DFT results

A neutral Mg monovacancy (site 1 of 2) in rhombohedral Mg2ScVO6 (R3, #146) (supercell of 40 atoms) was studied in GGA-PBEsol, where its theoretical widest DOS gap near the Fermi level EF equals 1.684 eV and its theoretical electronic gap between occupied and empty levels equals 0.331 eV.
monoclinic SnMoSe3Te (Pm, #6) was studied in r²SCAN (remark: doubtful: it includes the strain energy of another functional's geometry), where its ΔEf equals -0.2 eV/atom.
The (110) surface of Ti2Rh (I4/mmm) (10.7 Å film) was studied in r2SCAN+D3(BJ)-ATM, where its specific surface energy equals 2.5 J m-2.
Measurements on PbS (cubic, Fm-3m) find a density of 7500 kg/m³ (299 K). monoclinic PbS (P21/m, #11) was studied in GGA-PBEsol, where its length of lattice vector a equals 5.861 Å, its b-axis lattice constant equals 4.001 Å, its c lattice constant equals 9.790 Å, its theoretical density equals 6.944 g/cm^3, its mean NN distance equals 2.728 Å and its lattice parameter β (conventional cell) equals 94.47 °.
Au4C6Se3S3 (P1) was studied in PET-OMAD-S (machine-learned potential), where its V/N equals 18 Å3/atom.
Within GGA-PBEsol, a neutral Au-on-Zn antisite in Y2AuZn (P4/mmm) (32-atom cell, from the pure elements) is found to have an E_f of -1.0 eV.
A neutral Cl monovacancy (site 2 of 3) in monoclinic RbCuCl3 (C2/c, #15) (supercell of 40 atoms) was studied in HSE, where its theoretical widest DOS gap near the Fermi level EF equals 2.586 eV, its theoretical electronic gap between occupied and empty levels equals 0.089 eV, its total spin moment per cell equals 7 μB and its largest local spin magnetic moment μ_spin equals 0.651 μB.
Experimentally, Li (phase not stated) has a work function of 2.9 eV (polycrystal, flagged as not well substantiated, field emission). Within GGA-PBEsol, the 9R Li (0001) surface (R-3m, #166) (film thickness 22.3 Å) is found to have a workfunction of 3.3 eV.